First-principles data

When KNa2SbCl6 (R3) is calculated with r²SCAN+rVV10, the shear modulus is 6.6 GPa, the E-modulus is 17.9 GPa, the Poisson's coefficient ν is 0.36, the density is 2.53 g/cm3, the inverse volume compressibility is 21.0 GPa and the universal anisotropy index A^U is 0.68.

We ran r2SCAN meta-GGA on LaY3In2 (Pmc21) and found that its N(EF) is 0.75 per eV per atom.